DFT results

Task: estimate the PBEsol result for Sr2N2F (C2/c, No. 15).
Answer: average volume per atom 17.4 Å^3/atom